At the r²SCAN level, Mn2Al2Sb(111) [C2/m] shows a specific surface energy of 0.68 J/m2.
At the r²SCAN level, La3AlGe [Pmc2_1] shows a maximum on-site magnetic moment of 0.09 μB, a saturation magnetisation μ_0M_s of 0.00 T, an absolute value of the spin polarization at EF of 4 % and a ferromagnetic stabilization energy relative to the lowest competing magnetic order of 4 meV per magnetic atom.
According to r²SCAN, ordered Mg0.75Cd0.25O [Pmn2_1] has a bulk modulus K of 120 GPa.
At the r²SCAN level, LaAg4In3(SeO4)8(110) [C2/m] (remark: perhaps lowered by a distortion) shows a specific surface energy of 0.43 J/m2.
At the r²SCAN level, Nb4GaSnC2 [P-6m2] shows a bulk modulus K of 178 GPa.
At the r²SCAN level, Ho3P2Se [P-3m1] (remark: 4f levels left out) shows a calculated bandgap of 0.00 eV.
According to r²SCAN, BaSrSiS4 [P2_1/c] has a ρ of 3.59 g/cc, an E_hull (compound itself excluded from the hull) of 26 meV per atom and a cohesion energy of 4.75 eV atom⁻¹.
According to r²SCAN+rVV10, LiSbTe2 [R-3m] has a ρ of 5.68 g/cc and a cohesion energy of 2.86 eV atom⁻¹.
According to r²SCAN, Ag2HgSe2 [C2/m] has a ΔHf of -0.18 eV atom⁻¹.
At the GGA-PBEsol level, Hf5MoN6 [C2/m] shows a shear modulus of 153 GPa and a modulus of elasticity of 392 GPa.
At the r²SCAN+rVV10 level, K2SnSe2 [P2_1/c] shows a ρ of 3.49 g/cc, an E_hull (compound itself excluded from the hull) of 64 meV per atom and a cohesion energy of 3.18 eV atom⁻¹.
At the r²SCAN level, Hf6N [P-31c] shows a ρ of 13.15 g/cc, an E_hull (compound itself excluded from the hull) of -11 meV per atom, a cohesion energy of 6.75 eV atom⁻¹ and a Fermi-level density of states of 0.65 per eV per atom.